Relaxed structures from a DFT study of the ligand transfer F* + TiCl4 → Cl* + TiFCl3, which hands Cl to a top Ga atom (originally bonded to 3 F and 2 O; already with 2 Cl in place of as many F) on fluorinated β-Ga2O3(010), with 11.6 F per nm²

They can include metastable forms and reference structures, such as a clean host or a free molecule. Learned potentials proposed many of the starting structures, and made any amorphous part.

A slab (Cl6F30Ga48O56Ti), relaxed in r2SCAN+rVV10 with the first 48 atoms held:
141
Lattice="11.595 0 0 -2.9132 11.8541 0 0 0 27.5" pbc="T T F"
F 0.421 1.846 6.002
F 6.207 1.847 6.006
F 2.45 10.017 6.001
F 8.243 10.016 6
F 1.438 5.93 6.186
F 7.235 5.929 6.186
F 4.337 5.929 6.371
F 10.134 5.93 6.371
Ga 0.072 5.023 7.224
Ga 5.868 5.022 7.224
Ga 2.802 6.839 7.224
Ga 8.6 6.838 7.224
F 1.545 0.019 7.572
F 7.342 0.02 7.572
Ga 1.18 1.976 7.566
Ga 6.975 1.976 7.567
O 1.456 3.825 7.609
F 4.438 3.794 7.647
O 7.253 3.825 7.608
F 10.237 3.793 7.646
O 1.418 8.035 7.608
O 7.216 8.034 7.609
F -1.565 8.067 7.646
F 4.232 8.066 7.645
Ga 1.692 9.885 7.566
Ga 7.489 9.884 7.566
F 1.327 11.842 7.574
F 7.126 11.844 7.573
O 0.003 5.939 8.832
O 2.871 5.923 8.832
O 5.801 5.938 8.832
O 8.669 5.922 8.832
O 2.711 2.022 8.922
O 8.508 2.022 8.923
Ga 2.882 4.02 8.894
Ga 8.68 4.019 8.893
Ga -0.009 7.841 8.893
Ga 5.79 7.84 8.894
O 0.161 9.838 8.921
O 5.959 9.839 8.92
Ga 4.268 1.071 9.055
Ga 10.066 1.071 9.054
O 0.104 1.823 9.086
O 5.9 1.823 9.087
O 2.77 10.037 9.085
O 8.567 10.038 9.085
Ga -1.396 10.79 9.053
Ga 4.402 10.79 9.053
Ga 5.761 4.841 10.314
Ga -0.036 4.852 10.326
Ga 2.913 7.012 10.322
Ga 8.707 7.016 10.315
O 4.154 3.965 10.375
O 9.955 3.968 10.377
O -1.279 7.892 10.374
O 4.514 7.898 10.373
O 1.535 3.846 10.469
O 7.335 3.843 10.47
O 1.341 8.014 10.471
O 7.134 8.017 10.465
O 4.264 0.07 10.599
O 10.064 0.065 10.593
Ga 1.338 1.854 10.56
Ga 7.139 1.855 10.564
Ga 1.533 10.012 10.563
Ga 7.327 10.009 10.558
O -1.391 11.798 10.588
O 4.411 11.799 10.588
O 5.851 5.872 11.847
Ga 2.968 4.075 11.887
Ga 8.786 4.076 11.896
O 0.058 5.862 11.874
O 2.805 5.989 11.861
O 8.606 5.991 11.852
Ga -0.095 7.782 11.885
Ga 5.693 7.788 11.888
O 2.786 2.078 11.988
O 8.589 2.081 11.992
O 0.094 9.781 11.982
O 5.883 9.784 11.986
O 5.976 1.941 12.089
O 0.166 1.961 12.08
O 2.702 9.925 12.082
O 8.502 9.902 12.074
Ga -1.481 10.773 12.127
Ga 4.313 10.788 12.138
Ga 4.362 1.079 12.156
Ga 10.158 1.071 12.15
O 4.204 4.109 13.363
O 9.971 4.136 13.411
Ga 0.023 4.848 13.415
Ga 5.831 4.857 13.37
Ga 2.817 6.997 13.396
Ga 8.628 7.023 13.368
O 4.45 7.742 13.364
O -1.329 7.755 13.355
O 1.598 3.915 13.53
O 7.387 3.913 13.496
O 7.055 7.936 13.496
O 1.273 7.962 13.526
Ga 1.441 1.896 13.551
Ga 7.264 1.898 13.564
Ga 1.442 9.964 13.57
Ga 7.234 9.963 13.553
O -1.45 11.841 13.631
O 4.336 0.016 13.681
O 10.121 0.014 13.655
O 4.364 11.853 13.65
F -0.055 2.127 14.815
O 2.856 2.114 14.831
F 5.691 2.145 14.787
F 8.795 9.62 14.765
F 3.004 9.74 14.784
O 5.848 9.71 14.847
O 0.018 9.762 14.848
O 8.684 2.137 14.864
Ga 3.115 3.967 14.873
Ga 8.795 4.004 14.903
F 2.801 5.923 14.887
F 5.897 5.928 14.86
F 0.131 5.966 14.872
F 8.631 5.974 14.879
Ga -0.251 7.913 14.871
Ga 5.547 7.874 14.868
Ga -1.442 10.888 15.229
Ga 4.512 10.912 15.247
Ga 4.236 0.965 15.28
Ga 10.085 0.958 15.298
F 8.588 11.719 16.025
F 10.133 4.184 16.235
F 5.881 11.807 16.269
F 3.869 4.06 16.449
F 4.814 7.744 16.449
F -1.009 7.756 16.441
Cl 5.916 0.033 16.695
Cl 2.694 0.043 16.884
Cl 7.457 4.178 16.915
Cl 10.497 1.854 17.842
Ti 9.469 3.834 18.09
Cl -0.856 5.412 18.845
Cl 8.326 3.344 19.89

A slab (Cl6F30Ga48O56Ti), relaxed in r2SCAN+rVV10 with the first 48 atoms held:
141
Lattice="11.595 0 0 -2.9132 11.8541 0 0 0 27.5" pbc="T T F"
F 0.421 1.846 6.002
F 6.207 1.847 6.006
F 2.45 10.017 6.001
F 8.243 10.016 6
F 1.438 5.93 6.186
F 7.235 5.929 6.186
F 4.337 5.929 6.371
F 10.134 5.93 6.371
Ga 0.072 5.023 7.224
Ga 5.868 5.022 7.224
Ga 2.802 6.839 7.224
Ga 8.6 6.838 7.224
F 1.545 0.019 7.572
F 7.342 0.02 7.572
Ga 1.18 1.976 7.566
Ga 6.975 1.976 7.567
O 1.456 3.825 7.609
F 4.438 3.794 7.647
O 7.253 3.825 7.608
F 10.237 3.793 7.646
O 1.418 8.035 7.608
O 7.216 8.034 7.609
F -1.565 8.067 7.646
F 4.232 8.066 7.645
Ga 1.692 9.885 7.566
Ga 7.489 9.884 7.566
F 1.327 11.842 7.574
F 7.126 11.844 7.573
O 0.003 5.939 8.832
O 2.871 5.923 8.832
O 5.801 5.938 8.832
O 8.669 5.922 8.832
O 2.711 2.022 8.922
O 8.508 2.022 8.923
Ga 2.882 4.02 8.894
Ga 8.68 4.019 8.893
Ga -0.009 7.841 8.893
Ga 5.79 7.84 8.894
O 0.161 9.838 8.921
O 5.959 9.839 8.92
Ga 4.268 1.071 9.055
Ga 10.066 1.071 9.054
O 0.104 1.823 9.086
O 5.9 1.823 9.087
O 2.77 10.037 9.085
O 8.567 10.038 9.085
Ga -1.396 10.79 9.053
Ga 4.402 10.79 9.053
Ga 5.76 4.849 10.325
Ga -0.034 4.85 10.323
Ga 2.908 7.012 10.322
Ga 8.71 7.013 10.319
O 4.152 3.972 10.388
O 9.955 3.97 10.375
O -1.285 7.9 10.371
O 4.516 7.888 10.376
O 7.333 3.846 10.47
O 1.539 3.851 10.464
O 1.338 8.019 10.471
O 7.133 8.009 10.469
O 4.268 0.068 10.598
O 10.058 0.054 10.58
Ga 1.348 1.859 10.554
Ga 7.137 1.855 10.561
Ga 1.533 10.01 10.563
Ga 7.33 10 10.558
O -1.39 11.799 10.588
O 4.407 11.797 10.592
Ga 2.975 4.082 11.91
Ga 8.779 4.077 11.89
O 0.054 5.884 11.858
O 5.852 5.856 11.876
O 2.806 6 11.867
O 8.608 5.989 11.857
Ga -0.11 7.796 11.888
Ga 5.692 7.774 11.891
O 2.792 2.077 11.981
O 8.589 2.084 11.982
O 0.09 9.787 11.984
O 5.883 9.773 11.985
Ga 10.159 1.075 12.118
O 0.168 1.952 12.063
O 5.973 1.954 12.088
O 2.701 9.918 12.083
O 8.507 9.894 12.073
Ga -1.485 10.78 12.132
Ga 4.314 10.781 12.141
Ga 4.363 1.081 12.15
O 4.173 4.14 13.435
O 10.01 4.12 13.373
Ga 5.828 4.836 13.407
Ga 0.045 4.874 13.394
Ga 2.819 7.018 13.393
Ga 8.623 6.997 13.389
O -1.349 7.769 13.363
O 4.457 7.754 13.369
Ga 1.438 1.907 13.538
O 1.599 3.919 13.46
O 7.404 3.91 13.532
O 7.06 7.937 13.512
O 1.264 7.968 13.534
Ga 7.232 9.942 13.544
O 1.451 0.002 13.635
Ga 7.262 1.903 13.557
Ga 1.44 9.966 13.572
O 7.206 11.846 13.604
O 4.367 11.852 13.649
O 4.342 0.017 13.672
O 2.87 2.118 14.811
F 5.703 2.144 14.79
O 8.671 2.113 14.847
F -0.099 2.152 14.777
F 3.005 9.747 14.782
F 8.773 9.681 14.81
O 0.003 9.785 14.84
Ga 2.999 3.989 14.928
Ga 8.927 3.965 14.886
F 5.909 5.931 14.887
F 8.587 5.931 14.877
F 0.08 5.975 14.859
F 2.814 5.964 14.9
Ga -0.264 7.931 14.878
Ga 5.546 7.877 14.878
O 5.852 9.716 14.862
Ga 10.071 0.933 15.209
Ga -1.448 10.922 15.243
Ga 4.245 0.968 15.263
Ga 4.52 10.923 15.255
F 8.578 11.841 16.055
F 1.519 4.067 16.197
F 5.919 11.836 16.276
F 4.778 7.734 16.443
F 9.621 4.122 16.478
F -0.995 7.8 16.458
Cl 5.927 0.031 16.696
Cl 2.703 0.063 16.889
Cl 4.178 4.035 16.889
Ti 1.92 4.076 18.092
Cl 0.261 2.703 18.449
Cl 1.273 6.094 18.483
Cl 3.153 3.563 19.84

A slab (Cl6F30Ga48O56Ti), relaxed in r2SCAN+rVV10 with the first 48 atoms held:
141
Lattice="11.595 0 0 -2.9132 11.8541 0 0 0 27.5" pbc="T T F"
F 0.421 1.846 6.002
F 6.207 1.847 6.006
F 2.45 10.017 6.001
F 8.243 10.016 6
F 1.438 5.93 6.186
F 7.235 5.929 6.186
F 4.337 5.929 6.371
F 10.134 5.93 6.371
Ga 0.072 5.023 7.224
Ga 5.868 5.022 7.224
Ga 2.802 6.839 7.224
Ga 8.6 6.838 7.224
F 1.545 0.019 7.572
F 7.342 0.02 7.572
Ga 1.18 1.976 7.566
Ga 6.975 1.976 7.567
O 1.456 3.825 7.609
F 4.438 3.794 7.647
O 7.253 3.825 7.608
F 10.237 3.793 7.646
O 1.418 8.035 7.608
O 7.216 8.034 7.609
F -1.565 8.067 7.646
F 4.232 8.066 7.645
Ga 1.692 9.885 7.566
Ga 7.489 9.884 7.566
F 1.327 11.842 7.574
F 7.126 11.844 7.573
O 0.003 5.939 8.832
O 2.871 5.923 8.832
O 5.801 5.938 8.832
O 8.669 5.922 8.832
O 2.711 2.022 8.922
O 8.508 2.022 8.923
Ga 2.882 4.02 8.894
Ga 8.68 4.019 8.893
Ga -0.009 7.841 8.893
Ga 5.79 7.84 8.894
O 0.161 9.838 8.921
O 5.959 9.839 8.92
Ga 4.268 1.071 9.055
Ga 10.066 1.071 9.054
O 0.104 1.823 9.086
O 5.9 1.823 9.087
O 2.77 10.037 9.085
O 8.567 10.038 9.085
Ga -1.396 10.79 9.053
Ga 4.402 10.79 9.053
Ga -0.036 4.85 10.323
Ga 5.758 4.847 10.324
Ga 2.909 7.018 10.314
Ga 8.71 7.009 10.321
O 4.152 3.966 10.382
O 9.953 3.969 10.376
O -1.284 7.896 10.372
O 4.518 7.89 10.373
O 1.537 3.848 10.473
O 7.332 3.844 10.471
O 1.336 8.019 10.469
O 7.136 8.009 10.467
O 4.265 0.071 10.599
O 10.061 0.058 10.581
Ga 1.343 1.859 10.561
Ga 7.136 1.853 10.561
Ga 1.53 10.012 10.561
Ga 7.333 10.003 10.56
O -1.39 11.802 10.588
O 4.407 11.796 10.592
Ga 2.98 4.082 11.906
Ga 8.774 4.074 11.892
O 0.056 5.879 11.859
O 5.846 5.85 11.876
O 2.803 5.999 11.854
O 8.603 5.985 11.86
Ga -0.112 7.795 11.889
Ga 5.703 7.771 11.885
O 2.785 2.08 11.996
O 8.588 2.081 11.982
O 0.086 9.788 11.982
O 5.889 9.778 11.983
Ga 10.16 1.076 12.121
O 0.17 1.954 12.077
O 5.972 1.95 12.088
O 2.698 9.916 12.079
O 8.511 9.902 12.074
Ga -1.483 10.79 12.136
Ga 4.314 10.774 12.138
Ga 4.361 1.084 12.153
O 4.459 7.782 13.347
O 4.158 4.125 13.416
O 10.002 4.118 13.376
Ga 5.812 4.816 13.405
Ga 0.033 4.876 13.396
Ga 2.826 7.039 13.362
Ga 8.618 6.99 13.396
O -1.347 7.75 13.367
O 1.584 3.919 13.513
O 7.395 3.902 13.538
O 1.261 7.965 13.522
O 7.068 7.95 13.5
Ga 7.231 9.941 13.544
O 1.454 0.007 13.646
Ga 1.445 1.912 13.558
Ga 7.262 1.894 13.557
Ga 1.434 9.962 13.567
O 4.369 11.841 13.647
O 7.205 11.843 13.607
O 4.332 0.012 13.67
O 2.888 2.132 14.844
F 5.715 2.098 14.79
O 8.67 2.108 14.846
F -0.091 2.152 14.803
F 5.962 5.969 14.833
F 3.002 9.737 14.776
F 8.773 9.677 14.809
O 0.002 9.775 14.835
Ga 2.995 4.004 14.945
Ga 8.916 3.961 14.893
F 8.601 5.927 14.887
F 0.112 5.966 14.87
F 2.882 5.994 14.862
Ga -0.261 7.921 14.878
Ga 5.539 7.875 14.865
O 5.852 9.706 14.882
Ga 10.068 0.93 15.212
Ga -1.45 10.912 15.247
Ga 4.243 0.949 15.269
Ga 4.515 10.919 15.254
F 4.576 4.146 16.09
F 8.566 11.832 16.059
F 5.911 11.836 16.276
F 4.748 7.642 16.418
F 9.663 4.092 16.465
F -1.008 7.794 16.45
Cl 5.918 0 16.705
Cl 2.69 0.042 16.888
Cl 1.974 4.284 16.977
Ti 4.32 4.554 17.969
Cl 6.434 5.121 18.048
Cl 4.317 2.61 18.948
Cl 3.464 6.019 19.33

A slab (Cl6F30Ga48O56Ti), relaxed in r2SCAN+rVV10 with the first 48 atoms held:
141
Lattice="11.595 0 0 -2.9132 11.8541 0 0 0 27.5" pbc="T T F"
F 0.421 1.846 6.002
F 6.207 1.847 6.006
F 2.45 10.017 6.001
F 8.243 10.016 6
F 1.438 5.93 6.186
F 7.235 5.929 6.186
F 4.337 5.929 6.371
F 10.134 5.93 6.371
Ga 0.072 5.023 7.224
Ga 5.868 5.022 7.224
Ga 2.802 6.839 7.224
Ga 8.6 6.838 7.224
F 1.545 0.019 7.572
F 7.342 0.02 7.572
Ga 1.18 1.976 7.566
Ga 6.975 1.976 7.567
O 1.456 3.825 7.609
F 4.438 3.794 7.647
O 7.253 3.825 7.608
F 10.237 3.793 7.646
O 1.418 8.035 7.608
O 7.216 8.034 7.609
F -1.565 8.067 7.646
F 4.232 8.066 7.645
Ga 1.692 9.885 7.566
Ga 7.489 9.884 7.566
F 1.327 11.842 7.574
F 7.126 11.844 7.573
O 0.003 5.939 8.832
O 2.871 5.923 8.832
O 5.801 5.938 8.832
O 8.669 5.922 8.832
O 2.711 2.022 8.922
O 8.508 2.022 8.923
Ga 2.882 4.02 8.894
Ga 8.68 4.019 8.893
Ga -0.009 7.841 8.893
Ga 5.79 7.84 8.894
O 0.161 9.838 8.921
O 5.959 9.839 8.92
Ga 4.268 1.071 9.055
Ga 10.066 1.071 9.054
O 0.104 1.823 9.086
O 5.9 1.823 9.087
O 2.77 10.037 9.085
O 8.567 10.038 9.085
Ga -1.396 10.79 9.053
Ga 4.402 10.79 9.053
Ga 5.761 4.841 10.314
Ga -0.037 4.852 10.327
Ga 2.913 7.012 10.321
Ga 8.707 7.016 10.315
O 4.154 3.965 10.375
O 9.955 3.968 10.377
O -1.279 7.891 10.374
O 4.514 7.898 10.373
O 1.535 3.846 10.47
O 7.335 3.844 10.47
O 1.34 8.014 10.471
O 7.134 8.017 10.465
O 4.264 0.07 10.599
O 10.064 0.065 10.593
Ga 1.338 1.854 10.561
Ga 7.139 1.855 10.564
Ga 1.533 10.011 10.563
Ga 7.327 10.009 10.558
O -1.391 11.798 10.587
O 4.411 11.799 10.588
O 5.851 5.872 11.847
Ga 2.969 4.075 11.886
Ga 8.785 4.076 11.896
O 0.059 5.862 11.875
O 2.805 5.989 11.861
O 8.606 5.991 11.852
Ga -0.095 7.782 11.886
Ga 5.692 7.788 11.888
O 2.786 2.078 11.988
O 8.589 2.081 11.992
O 0.093 9.781 11.982
O 5.883 9.784 11.986
O 5.976 1.941 12.088
O 0.166 1.961 12.08
O 2.702 9.924 12.082
O 8.501 9.902 12.074
Ga -1.482 10.772 12.127
Ga 4.313 10.788 12.138
Ga 4.362 1.079 12.156
Ga 10.158 1.072 12.15
O 4.203 4.108 13.363
O 9.97 4.137 13.411
Ga 0.023 4.848 13.415
Ga 5.831 4.857 13.37
Ga 2.816 6.997 13.395
Ga 8.627 7.023 13.368
O 4.45 7.743 13.364
O -1.329 7.754 13.355
O 1.597 3.915 13.531
O 7.386 3.913 13.496
O 7.054 7.936 13.496
O 1.273 7.962 13.526
Ga 1.441 1.895 13.55
Ga 7.264 1.898 13.564
Ga 1.441 9.964 13.569
Ga 7.233 9.963 13.553
O -1.451 11.841 13.63
O 4.335 0.016 13.68
O 10.121 0.014 13.655
O 4.364 11.853 13.65
F -0.056 2.126 14.814
O 2.855 2.114 14.831
F 5.69 2.145 14.786
F 8.795 9.619 14.764
F 3.004 9.74 14.784
O 5.847 9.71 14.847
O 0.017 9.762 14.848
O 8.684 2.137 14.863
Ga 3.113 3.967 14.873
Ga 8.794 4.004 14.903
F 2.8 5.924 14.887
F 5.896 5.928 14.859
F 0.131 5.966 14.872
F 8.63 5.974 14.879
Ga -0.251 7.912 14.871
Ga 5.547 7.874 14.868
Ga -1.443 10.888 15.228
Ga 4.511 10.912 15.247
Ga 4.235 0.964 15.28
Ga 10.084 0.958 15.298
F 8.588 11.718 16.025
F 10.13 4.185 16.237
F 5.881 11.807 16.269
F 3.868 4.06 16.448
F 4.815 7.744 16.449
F -1.008 7.756 16.442
Cl 5.916 0.034 16.696
Cl 2.694 0.043 16.884
Cl 7.452 4.175 16.912
Cl 10.499 1.854 17.841
Ti 9.462 3.83 18.091
Cl -0.873 5.413 18.851
Cl 8.316 3.326 19.884

A slab (Cl6F30Ga48O56Ti), relaxed in r2SCAN+rVV10 with the first 48 atoms held:
141
Lattice="11.595 0 0 -2.9132 11.8541 0 0 0 27.5" pbc="T T F"
F 0.421 1.846 6.002
F 6.207 1.847 6.006
F 2.45 10.017 6.001
F 8.243 10.016 6
F 1.438 5.93 6.186
F 7.235 5.929 6.186
F 4.337 5.929 6.371
F 10.134 5.93 6.371
Ga 0.072 5.023 7.224
Ga 5.868 5.022 7.224
Ga 2.802 6.839 7.224
Ga 8.6 6.838 7.224
F 1.545 0.019 7.572
F 7.342 0.02 7.572
Ga 1.18 1.976 7.566
Ga 6.975 1.976 7.567
O 1.456 3.825 7.609
F 4.438 3.794 7.647
O 7.253 3.825 7.608
F 10.237 3.793 7.646
O 1.418 8.035 7.608
O 7.216 8.034 7.609
F -1.565 8.067 7.646
F 4.232 8.066 7.645
Ga 1.692 9.885 7.566
Ga 7.489 9.884 7.566
F 1.327 11.842 7.574
F 7.126 11.844 7.573
O 0.003 5.939 8.832
O 2.871 5.923 8.832
O 5.801 5.938 8.832
O 8.669 5.922 8.832
O 2.711 2.022 8.922
O 8.508 2.022 8.923
Ga 2.882 4.02 8.894
Ga 8.68 4.019 8.893
Ga -0.009 7.841 8.893
Ga 5.79 7.84 8.894
O 0.161 9.838 8.921
O 5.959 9.839 8.92
Ga 4.268 1.071 9.055
Ga 10.066 1.071 9.054
O 0.104 1.823 9.086
O 5.9 1.823 9.087
O 2.77 10.037 9.085
O 8.567 10.038 9.085
Ga -1.396 10.79 9.053
Ga 4.402 10.79 9.053
Ga -0.035 4.845 10.319
Ga 5.758 4.85 10.329
Ga 2.907 7.011 10.321
Ga 8.711 7.011 10.319
O 4.152 3.97 10.389
O 9.953 3.966 10.374
O -1.285 7.899 10.37
O 4.517 7.884 10.372
O 1.54 3.848 10.472
O 7.33 3.845 10.471
O 1.337 8.018 10.469
O 7.135 8.007 10.466
O 4.265 0.072 10.6
O 10.06 0.058 10.581
Ga 1.344 1.861 10.559
Ga 7.134 1.854 10.564
Ga 1.53 10.012 10.559
Ga 7.329 10.003 10.556
O -1.39 11.803 10.587
O 4.407 11.798 10.591
Ga 2.985 4.081 11.917
Ga 8.771 4.074 11.886
O 5.848 5.849 11.885
O 0.053 5.879 11.852
O 2.802 5.995 11.865
O 8.604 5.984 11.855
Ga -0.11 7.794 11.886
Ga 5.7 7.769 11.883
O 2.789 2.082 11.999
O 8.583 2.085 11.984
O 0.087 9.788 11.979
O 5.886 9.775 11.977
Ga 10.159 1.083 12.117
O 0.171 1.958 12.073
O 5.97 1.953 12.094
O 2.698 9.922 12.074
O 8.512 9.897 12.068
Ga -1.482 10.787 12.133
Ga 4.314 10.778 12.138
Ga 4.361 1.08 12.156
O 4.456 7.766 13.343
O 4.162 4.137 13.446
O 10.001 4.117 13.366
Ga 5.814 4.837 13.429
Ga 0.033 4.871 13.383
Ga 2.821 7.026 13.383
Ga 8.619 6.989 13.39
O -1.351 7.754 13.36
O 1.586 3.919 13.503
O 7.39 3.908 13.547
O 7.062 7.937 13.499
O 1.259 7.961 13.519
Ga 7.237 9.943 13.533
O 1.453 0.006 13.64
Ga 1.444 1.909 13.556
Ga 7.254 1.898 13.565
Ga 1.438 9.965 13.564
O 4.366 11.845 13.648
O 7.209 11.847 13.597
O 4.334 0.017 13.678
F 3.007 9.722 14.745
O 2.878 2.129 14.85
F 5.71 2.115 14.821
O 8.668 2.109 14.845
F -0.097 2.151 14.793
F 8.776 9.673 14.803
O 0.002 9.776 14.827
Ga 8.922 3.959 14.884
F 8.586 5.925 14.882
F 0.091 5.965 14.853
F 2.848 5.983 14.893
F 5.907 5.962 14.893
Ga -0.262 7.925 14.87
Ga 5.535 7.888 14.857
O 5.867 9.718 14.854
Ga 2.987 4.003 14.954
Ga 10.063 0.924 15.206
Ga -1.45 10.911 15.241
Ga 4.518 10.904 15.248
Ga 4.243 0.955 15.28
F 8.563 11.832 16.051
F 4.311 4.121 16.321
F 5.909 11.834 16.272
F 4.675 7.814 16.382
F 9.678 4.099 16.451
F -0.99 7.788 16.451
Cl 3.003 11.799 16.69
Cl 2.682 0.026 16.887
Cl 1.622 4.185 16.869
Ti 3.617 4.215 18.225
Cl 4.596 2.307 18.665
Cl 4.979 5.835 18.664
Cl 2.28 4.367 19.954

A slab (Cl6F30Ga48O56Ti), relaxed in r2SCAN+rVV10 with the first 48 atoms held:
141
Lattice="11.595 0 0 -2.9132 11.8541 0 0 0 27.5" pbc="T T F"
F 0.421 1.846 6.002
F 6.207 1.847 6.006
F 2.45 10.017 6.001
F 8.243 10.016 6
F 1.438 5.93 6.186
F 7.235 5.929 6.186
F 4.337 5.929 6.371
F 10.134 5.93 6.371
Ga 0.072 5.023 7.224
Ga 5.868 5.022 7.224
Ga 2.802 6.839 7.224
Ga 8.6 6.838 7.224
F 1.545 0.019 7.572
F 7.342 0.02 7.572
Ga 1.18 1.976 7.566
Ga 6.975 1.976 7.567
O 1.456 3.825 7.609
F 4.438 3.794 7.647
O 7.253 3.825 7.608
F 10.237 3.793 7.646
O 1.418 8.035 7.608
O 7.216 8.034 7.609
F -1.565 8.067 7.646
F 4.232 8.066 7.645
Ga 1.692 9.885 7.566
Ga 7.489 9.884 7.566
F 1.327 11.842 7.574
F 7.126 11.844 7.573
O 0.003 5.939 8.832
O 2.871 5.923 8.832
O 5.801 5.938 8.832
O 8.669 5.922 8.832
O 2.711 2.022 8.922
O 8.508 2.022 8.923
Ga 2.882 4.02 8.894
Ga 8.68 4.019 8.893
Ga -0.009 7.841 8.893
Ga 5.79 7.84 8.894
O 0.161 9.838 8.921
O 5.959 9.839 8.92
Ga 4.268 1.071 9.055
Ga 10.066 1.071 9.054
O 0.104 1.823 9.086
O 5.9 1.823 9.087
O 2.77 10.037 9.085
O 8.567 10.038 9.085
Ga -1.396 10.79 9.053
Ga 4.402 10.79 9.053
Ga -0.032 4.844 10.313
Ga 5.759 4.846 10.319
Ga 2.911 7.012 10.323
Ga 8.708 7.014 10.319
O 4.155 3.967 10.373
O 9.96 3.96 10.361
O -1.285 7.9 10.371
O 4.518 7.891 10.377
O 1.536 3.842 10.471
O 7.334 3.841 10.465
O 1.34 8.019 10.47
O 7.138 8.017 10.47
O 4.266 0.069 10.599
O 10.062 0.07 10.6
Ga 7.138 1.848 10.563
Ga 1.338 1.852 10.565
Ga 1.532 10.012 10.561
Ga 7.327 10.014 10.564
O -1.388 11.797 10.587
O 4.41 11.795 10.589
O 0.063 5.878 11.844
Ga 2.982 4.07 11.893
Ga 8.779 4.067 11.86
O 5.866 5.865 11.858
O 2.803 5.988 11.862
O 8.619 5.982 11.856
Ga -0.105 7.791 11.883
Ga 5.7 7.782 11.892
O 2.788 2.074 11.991
O 8.588 2.076 12
O 0.086 9.783 11.986
O 5.884 9.781 11.99
O 0.171 1.949 12.085
O 5.975 1.945 12.083
O 2.697 9.924 12.083
O 8.493 9.928 12.087
Ga -1.485 10.786 12.136
Ga 4.312 10.782 12.137
Ga 4.362 1.079 12.157
Ga 10.161 1.064 12.173
O 10.04 4.093 13.324
O 4.21 4.109 13.361
Ga 5.839 4.849 13.39
Ga 0.072 4.859 13.366
Ga 2.817 6.998 13.395
Ga 8.621 6.997 13.386
O -1.344 7.746 13.359
O 4.456 7.728 13.364
O 1.621 3.915 13.515
O 7.412 3.916 13.498
O 7.064 7.928 13.505
O 1.268 7.96 13.525
Ga 1.438 1.904 13.564
Ga 7.25 1.895 13.566
Ga 1.431 9.971 13.567
Ga 7.232 9.978 13.571
O 4.355 11.849 13.646
O -1.453 11.85 13.641
O 4.326 0.023 13.684
O 10.102 0.037 13.7
F -0.077 2.141 14.818
F 5.698 2.133 14.768
Ga 8.929 3.963 14.789
F 0.086 5.963 14.825
F 8.794 9.618 14.769
F 2.99 9.724 14.78
O 5.835 9.694 14.835
O 0.007 9.768 14.843
O 2.844 2.128 14.857
O 8.633 2.155 14.915
Ga 3.132 3.974 14.902
F 2.806 5.922 14.89
F 5.939 5.928 14.874
F 8.613 5.88 14.886
Ga -0.25 7.92 14.863
Ga 5.549 7.86 14.871
Ga -1.45 10.896 15.24
Ga 4.488 10.89 15.234
Ga 4.23 0.975 15.287
Ga 10.063 0.975 15.377
F 8.589 11.709 16.037
F 10.027 4.201 16.249
F 4.219 4.035 16.284
F 5.833 11.762 16.259
F -0.967 7.731 16.447
F 4.777 7.74 16.434
Cl 5.887 0.025 16.687
Cl 2.682 0.047 16.893
Cl 1.305 4.444 17.149
Cl 10.198 1.801 17.722
Ti -0.648 3.962 18.073
Cl 9.69 5.617 18.724
Cl 0.1 3.386 20.048
